First-principles data

Y5As3 (space group P-31m), Pb substituting for As, 1 in 18 by PET-OMAD-S (machine-learned potential) → substitution energy E$_{sub}$ 1.84 eV
rhombohedral C$_{4}$MoTiZr$_{2}$ (space group R3m), P$_{\mathrm{C}}$ defect (next to 3 Mo and 3 Zr), 1 in every 16 substituted by DFT-HSE06 (remark: doubtful: the cell, or its vacuum, may be too small for this result) → substitution energy E$_{sub}$ -0.70 eV
rhombohedral CMoTi (space group R3m), N$_{\mathrm{C}}$ defect (site 2 of 2), 1 in every 8 substituted by DFT-r2SCAN → substitution energy E$_{sub}$ -1.27 eV
tetragonal Ni$_{5}$SiZr (space group P4/mmm), Fe$_{\mathrm{Ni}}$ defect (12-fold site), 1 in every 20 substituted by DFT (LDA) (remark: doubtful: it includes the strain energy of another functional's geometry) → substitution energy E$_{sub}$ 0.34 eV
LiNbO3-type ZnTiO3 (space group R3c), In substituting for Ti, 1 in 14 by optB88-vdW (remark: doubtful: it includes the strain energy of another functional's geometry) → substitution energy E$_{sub}$ 6.67 eV
orthorhombic Cu$_{2}$Rb$_{2}$STe (space group Amm2), As$_{\mathrm{S}}$ defect, 1 in every 6 substituted by r2SCAN+D3(BJ)-ATM → substitution energy E$_{sub}$ 2.29 eV
triclinic Al$_{2}$As$_{4}$Ga$_{5}$P$_{3}$ (space group P1), Ge$_{\mathrm{Al}}$ defect (next to 4 As), 1 in every 4 substituted by DFT-r2SCAN (remark: doubtful) → substitution energy E$_{sub}$ 2.10 eV
LiC2HO2 (space group P-1), N substituting for O (site 2 of 2), 1 in 16 by SevenNet-l3i5 (machine-learned potential) → substitution energy E$_{sub}$ 4.34 eV
rhombohedral Sb$_{2}$Se$_{2}$Te (space group R3m), Ge$_{\mathrm{Te}}$ defect, 1 in every 7 substituted by DFT (LDA) → substitution energy E$_{sub}$ 1.37 eV
SrAsH (space group P21/m), Si substituting for As, 1 in 16 by DFT-HSE06 (remark: doubtful: it includes the strain energy of another functional's geometry) → substitution energy E$_{sub}$ 2.45 eV
cubic Fe$_{13}$Ge$_{3}$ (space group Pm$\bar{3}$m), Cu$_{\mathrm{Ge}}$ defect, 1 in every 6 substituted by r2SCAN+rVV10 → substitution energy E$_{sub}$ 0.67 eV
D022 niobium trialuminide, Re$_{\mathrm{Nb}}$ defect, 1 in every 9 substituted by MACE-MPA-0 (machine-learned potential) → substitution energy E$_{sub}$ 1.17 eV